Crystal  Symmetry  expt.  Theory  Result
B4 Ba1 Ru4  P42/n  -  r2SCAN meta-GGA  barium 5p occupation number per atom 5.9; barycentre of the filled part of the Ba 5p band referenced to the Fermi energy -12.44 eV; ruthenium 4d occupation number per atom 7.2; barycentre of the filled part of the Ru 4d band referenced to the Fermi energy -2.81 eV; boron 2p occupation number per atom 2.4; barycentre of the filled part of the B 2p band referenced to the Fermi energy -3.89 eV
Ag3 Al4 Zn4  P-1  -  r2SCAN meta-GGA  volume-normalized absorption cross section of a small nanosphere in water (400–700 nm) 9.5 μm²/μm³; volume-normalized absorption cross section of a small nanosphere in water (700–1350 nm) 1.6 μm²/μm³
As1 Cd1 Sb1 Sn1  I212121  -  r²SCAN+rVV10  absolute value of eQV_zz/h at the antimony nucleus 323 MHz; highest-frequency Sb NQR line 89.3 MHz; EFG Vzz (As) -15.3 ×10²¹ V/m²; arsenic electric field gradient (EFG) asymmetry parameter 0.63; absolute value of eQV_zz/h at the arsenic nucleus 115 MHz; highest-frequency As NQR line 61.1 MHz
Ni15 Sc1 Zn4  P4/mmm  -  r2SCAN meta-GGA  intraband plasma frequency 3.78 eV; root mean square (RMS) electron velocity on the Fermi surface 3.11 ×10⁵ m/s; resistivity–mean free path product (ρλ) 12.9 ×10⁻¹⁶ Ω m²; ħω_p,min 2.73 eV; largest principal value of ωp 4.21 eV; ρ0λ along the best axis 10.3 ×10⁻¹⁶ Ω m²
GaCrF6  R-3  -  r²SCAN+U shifted to the HSE06 gap  n(0) 1.52; electronic contribution to the dielectric constant 2.32; real refractive index (589 nm) 1.53; long-wavelength birefringence 0.004; Δn at 589 nm 0.004; Abbe number 68
O7 Sr3 Ta1 Ti1  Imm2  -  r²SCAN+U  EFG Vzz (Ti) -4.02 ×10²¹ V/m²; titanium electric field gradient (EFG) asymmetry parameter 0.52; absolute value of eQV_zz/h at the titanium nucleus 24.0 MHz; highest-frequency Ti NQR line 5.00 MHz; EFG Vzz (Ta) -5.21 ×10²¹ V/m²; tantalum electric field gradient (EFG) asymmetry parameter 0.69
distorted perovskite calcium hafnium sulfide  -  -  r2SCAN meta-GGA  electron effective mass mn* (density of states) 0.67 mₑ; effective DOS Nc (T = 300 K) 1.4e+19 cm^-3; energy separation between the two lowest conduction bands 0.00 eV; mh 0.52 mₑ; hole DOS mass mdh 0.58 mₑ; effective density of states in the valence band at 300 K 1.1e+19 cm^-3
Ag1 Br1 Ca1 Se1  R-3m  -  r²SCAN+rVV10  electron effective mass mn* (density of states) 0.38 mₑ; effective DOS Nc (T = 300 K) 5.8e+18 cm^-3; energy separation between the two lowest conduction bands 1.06 eV; mh 2.3 mₑ; hole DOS mass mdh 4.4 mₑ; effective density of states in the valence band at 300 K 2.3e+20 cm^-3
C4 Sc1 Ta2 Zr1  I4/mmm  -  r2SCAN meta-GGA  intraband plasma frequency 5.08 eV; root mean square (RMS) electron velocity on the Fermi surface 7.91 ×10⁵ m/s; resistivity–mean free path product (ρλ) 15.1 ×10⁻¹⁶ Ω m²; ħω_p,min 5.01 eV; largest principal value of ωp 5.23 eV; ρ0λ along the best axis 14.2 ×10⁻¹⁶ Ω m²
Sr2CoFeO6  I4/mmm  -  r2SCAN meta-GGA  mean Co spin moment together with the spin it induces in its surroundings 3.24 μ_B; mean Fe spin moment together with the spin it induces in its surroundings 3.73 μ_B
manganese gallate  C2/m  MnGa2O4 (spinel, Fd-3m): magnetic anisotropy constant = -0.0041 MJ/m³ (antiferromagnetic state, derived from spin-reorientation field)  r²SCAN + spin-orbit coupling  magnetic anisotropy energy density 0.079 MJ/m³; magnetocrystalline anisotropy (MCA) 0.037 meV per magnetic atom
Cd1 Mg1 S2  R-3m  -  r2SCAN meta-GGA  shortest Mg–S distance 2.63 Å; shortest Cd–S distance 2.71 Å
Mn2 Ni1 O8  P-3  -  r²SCAN+U+rVV10  me* 2.00 mₑ
C16H13AuCl4N2  Pc  -  r²SCAN+rVV10  mean Bader effective charge QB of N -1.36 e; mean Bader effective charge QB of H 0.13 e; mean Bader effective charge QB of Au 0.85 e; mean Bader effective charge QB of C 0.12 e; mean Bader effective charge QB of Cl -0.43 e
Nd2 Pa1 Rb2 S6  C2/m  -  r²SCAN+rVV10 shifted to the HSE06 gap  refractive index (589 nm, nearly ⊥ ab plane) 2.04; refractive index at 589 nm for light polarized at 4° to a 2.45; refractive index at 589 nm for light polarized along b 2.64
La2 P4 Rh3 Ti1  P-4m2  -  r2SCAN meta-GGA  average imaginary part of the interband relative permittivity (800–2500 nm) 28